[rev-vdW-DF2] Bi5SbS4Te5 [P3m1], biaxially strained by +2% in the (0001) plane: strain-induced change in total energy = 5.318 meV/atom, ⟨σ_∥⟩ (tension positive) = 1.397 GPa
[GLLB-SC] CsCu2P [I41/amd], at a pressure of 2 GPa (remark: doubtful): hole effective mass m_h* harmonically averaged over directions = 0.861 m0